{"formula": "ordered Mg₀.₂₅Zn₀.₇₅Se", "sg": "P-43m, #215", "xc": "rev-vdW-DF2", "formation energy [eV/atom]": -0.81}